formula & symmetry & functional & second-order elastic constant C$_{44}$ [GPa] & Poisson's ratio (Hill) & polycrystalline longitudinal elastic wave velocity v$_{l}$ [km s⁻¹] & v$_{t}$ (polycrystal) [km s⁻¹] & Debye characteristic temperature from elastic data [K] \\
\hline
CdCsSbCl$_{6}$ & P312 & PET-OMat-S (machine-learned potential) & 4.84 & 0.339 & 2.587 & 1.277 & 128.4 \\
ScCdS$_{2}$ & R$\bar{3}$m & PET-OMAD-S (machine-learned potential) & 25.20 & 0.289 & 4.626 & 2.520 & 311.6 \\